Formula & Theory & Remark & Static relative permittivity \\
\hline
Nb-La-Ge-Ga-O glass (cation ratio Nb:La:Ge:Ga = 58:18:13:11) & DFT (r2SCAN) & a learned potential made the glass & 18.0 \\
germanium-antimony-tellurium-sulfur glass (25 at.% Ge, 20 at.% Sb, 15 at.% Te and 40 at.% S) & DFT (r2SCAN) & a learned potential made the glass & 20.5 \\
gallium-germanium-tellurium-sulfur glass (16 at.% Ga, 40 at.% Ge, 31 at.% Te and 13 at.% S) & DFT (r2SCAN) & a learned potential made the glass & 24.2 \\
(Al$_{0.72}$Sc$_{0.28}$)$_2$O$_3$ glass & DFT (r2SCAN) & a learned potential made the glass & 11.5 \\
Si-P-B-O glass (cation ratio Si:P:B = 56:24:20) & DFT (r2SCAN) & a learned potential made the glass & 4.28 \\
In-Zn-Ga-Sn-O glass (cation ratio In:Zn:Ga:Sn = 65:18:11:6) & DFT (r2SCAN) & a learned potential made the glass & 15.4 \\
Si$_{24.8}$Zr$_{7.1}$La$_{5.6}$O$_{43.1}$N$_{19.4}$ glass & DFT (r2SCAN) & a learned potential made the glass & 11.8 \\
germanium-arsenic-sulfur glass (34 at.% Ge, 23 at.% As and 43 at.% S) & DFT (r2SCAN) & a learned potential made the glass & 13.4 \\
amorphous Nb36Hf34Zr30 oxide & DFT (r2SCAN) & a learned potential made the glass & 20.6 \\
Zr-La-Si-Hf-O glass (cation ratio Zr:La:Si:Hf = 36:26:26:12) & DFT (r2SCAN) & a learned potential made the glass & 18.4 \\
Hf-Si-La-O glass (cation ratio Hf:Si:La = 50:29:21) & DFT (r2SCAN) & a learned potential made the glass & 15.4 \\
Zr-Hf-Ba-O glass (cation ratio Zr:Hf:Ba = 59:34:7) & DFT (r2SCAN) & a learned potential made the glass & 20.9 \\
In-Si-O glass (cation ratio In:Si = 75:25) & DFT (r2SCAN) & a learned potential made the glass & 12.3 \\
amorphous Si57B30Ca13 oxide & DFT (r2SCAN) & a learned potential made the glass & 4.68 \\
Pb-La-Te-O glass (cation ratio Pb:La:Te = 44:29:27) & DFT (r2SCAN) & a learned potential made the glass & 15.5 \\
amorphous La30Y28Zr23Sr19 oxynitride with 29% N & DFT (r2SCAN) & a learned potential made the glass & 23.0 \\